PBEsol gives rhombohedral ordered Cs0.25K0.75AcCl4 [R-3m] an alloy formation enthalpy from the Fd-3m parent compounds KAcCl4 and CsAcCl4 of -0.341 meV/atom.